Computed values

[PBEsol on rescaled r2SCAN geometries] V [Im-3m], Cl trapped at a vacancy, vacancies in equilibrium, under 1 bar of Cl2, if no compound forms (remark: not checked against measurements; run without spin, though r2SCAN would give the crystal moments): log10 of the equilibrium concentration of dissolved Cl in atoms per host atom at 100 °C = -13.7, log10 of the equilibrium concentration of dissolved Cl in atoms per host atom at 400 °C = -9.0, log10 of the equilibrium concentration of dissolved Cl in atoms per host atom at 800 °C = -6.8
[ωB97M-V/SMD//B3LYP-D4] the aqueous cleavage of the Ge-O bond of Ge(OH)3-OSiH3 (a cluster model of SiGe's oxide) by HF2⁻, 6 further explicit waters, etchant at 1 mol/L, associative path (remark: this method missed its lab check; the change with temperature is unreliable): Gibbs free energy of activation ΔG‡ at 80 °C for the greatest climb from the reactants or any previously reached minimum = 50.4 kJ/mol, log10 of the Eyring rate constant per bond (s⁻¹) at 80 °C and 1 M etchant = 5.4
[HSE06] an N vacancy near the interface of Si3N4 on GaN(1-100), 0.5 Å into the GaN from interface 2, at a site bonded to 3 Ga + 1 Si (remark: one site in one model): net magnetic moment (spin only) in charge state +1 = 0.00 μB, shortest distance between neighboring atoms across the vacancy, Si-Ga, charge state +1 = 3.00 angstrom
[optB88-vdW//rev-vdW-DF2] the reaction SiH3Br* → SiH2Br* + H* on Si/Ti-terminated C54-TiSi2(131) (axes a < b < c) (remark: not checked against measurements): reaction energy for separately adsorbed reactants and products = -0.31 eV
[transition-state theory on r2SCAN+rVV10] (0001) surface of β-Si3N4 with 6.0 NH2 nm⁻² and 6.0 NH nm⁻², etch step (*N)2(*NH)SiF + HF(g) + iPrOH(g) → (*N)2SiF2···*NH2 + CH3(CH(CH3)(OH))(g) (HF adding across the Si-N back bond (to *NH), with iPrOH as the proton's relay), surface unit cell of 1.50 nm² (remark: this method missed its lab check on barriers; the products lie above the transition state): log10 k (k in s⁻¹) at 25 °C, starting from the adsorbed state = -7.5, log10 k (k in s⁻¹) at 250 °C, starting from the adsorbed state = 1.1, log10 k (k in s⁻¹) at 600 °C, starting from the adsorbed state = 5.6
[transition-state theory on r2SCAN+rVV10] otherwise passivated Si(001)-(2×1):Cl surface, reaction Si3H8(g) → Si3H7* + H* (dissociative adsorption) at the two atoms of one dimer (bare Si and bare Si), 2.36 nm² surface cell (remark: this method missed its lab check on barriers): log10 k for the surface reaction of the adsorbed reactant (k in s⁻¹, 800 °C) = 11.1, log10 k for the surface reaction of the adsorbed reactant (k in s⁻¹, 1000 °C) = 11.3
[r²SCAN] In on Ru's site in amorphous Ru50Ti50, mean over sites (remark: not checked against measurements; a learned potential made the glass; sites were chosen for an easy hop of the host's atom): binding energy with an adjacent ruthenium vacancy, positive when binding is favorable = 0.17 eV
[PBE0-D3(BJ)//ωB97X-D3(BJ)] protolysis NiCl2 + HN(CH3)2 → Ni(N(CH3)2)Cl + HCl (gas phase) (remark: the same calculation in ωB97M-V missed its lab check on activation energies; the saddle lies below the separated products): enthalpic barrier at 298 K from infinitely separated reactants along the triplet reaction path = 37.2 kJ/mol
[PBEsol] P21/c Hf0.25Zr0.75O2 with 3.12% of the cations replaced by Ba, charge-balanced by O vacancies at 1.56% site concentration, fully relaxed Zr24Hf7BaO63 supercell, one special quasi-random structure: mean strain-clamped static permittivity, electronic plus ionic = 20.5, lowest principal static κ at fixed strain = 16.9, intermediate principal clamped static permittivity ε^S = 21.8, largest principal low-frequency dielectric constant, clamped (fixed strain) = 22.8
[RPBE//r2SCAN+rVV10] θ-TaN(0001), with a full layer of NH in the places of the next N, reaction N-H* + Ta(NtBu)(NEtMe)3 → N-Ta(NtBu)(NEtMe)2* + HNEtMe (first ligand exchange), surface cell area 0.89 nm² (remark: r2SCAN+rVV10 missed its lab check on barriers; a higher saddle may lie on the way; crowded by its periodic images; includes a rearrangement after desorption; its electronic state is in doubt): overall reaction barrier, maximum energy rise from any state to a subsequent state, including product desorption = 3.60 eV
[LAK on r2SCAN geometries] amorphous In2O3, In atom (bonded to 6 O; 3.97 Å from the defect) at an O vacancy holding one H (charge -1; as H on metal; the missing O was bonded to 3 In; nearest metals In at 1.7 Å, In at 1.9 Å, In at 2.2 Å, In at 3.3 Å and In at 3.7 Å) (remark: such values missed their lab check, which had only other elements; a learned potential made the glass; the structure isn't a minimum in HSE06; it may ionize in a larger cell; metals trap two of the electrons, and in HSE06 such forms are almost never as stable as charge +1): nuclear quadrupole interaction constant C_Q(¹¹⁵In) = 185 MHz
[r²SCAN] indium zinc oxide (amorphous, 2 In per 1 Zn), In atom (with a share of the trapped electrons; neighbours O at 2.08, 2.15, 2.19 and 2.35 Å; nearest metal In at 2.93 Å; 2.26 Å from the defect) at interstitial H (charge -1; as a hydroxyl; nearest metals Zn at 2.2 Å, In at 2.3 Å, In at 2.4 Å, In at 2.6 Å and Zn at 2.7 Å) (remark: a learned potential made the glass; it may ionize in a larger cell; metals trap two of the electrons, and in HSE06 such forms are almost never as stable as charge +1; includes a lasting rearrangement of the glass): defect-induced increase in the s-electron population of the atom's sphere = 0.18